Zn<sub>2</sub>Sr<sub>4</sub>Sb<sub>3</sub>P (space group Cm) was studied in BEEF-vdW (remark: doubtful: it includes the strain energy of another functional's geometry), where its ΔE<sub>mix</sub> vs. Ibam Sr<sub>2</sub>ZnSb<sub>2</sub> and Ibam Sr<sub>2</sub>ZnP<sub>2</sub> equals 20.58 meV atom⁻¹.